Calculated properties

crystal, case, functional, remark, ¹⁷O quadrupolar coupling constant C_Q [MHz], ηQ
non-crystalline InGaZnO4 formed by cooling at 3 kelvin per picosecond, "O atom (bonded to 3 In and 1 Ga; to 2 In and 1 Ga without the defect; 2.58 Å from the defect) at an O vacancy with one H 4.4 Å away (charge +1; as H on metal; the missing O was bonded to 2 Ga and 1 Zn; the metals nearest to the vacant site are Ga at 1.8 Å, Ga at 2.0 Å, Zn at 2.7 Å, Zn at 2.9 Å and Zn at 3.2 Å)", DFT (r2SCAN), such values missed their lab check; a learned potential made the glass, 3.33, 0.77